| Formula | Space group | Theory | Remark | E_form [eV/atom] |
|---|---|---|---|---|
| Al2BaO6Zr | I-42m, #121 | PBE | doubtful: it includes the strain energy of another functional's geometry | -2.89 |
| TiIn3O6 | R3 | SevenNet-l3i5 (machine-learned potential) | - | -1.86 |
| AlInTe3 | Cm, #8 | vdW-DF-cx | doubtful: it includes the strain energy of another functional's geometry | -0.30 |
| TaNbC2 | P-6 | PBEsol | doubtful: it includes the strain energy of another functional's geometry | -0.12 |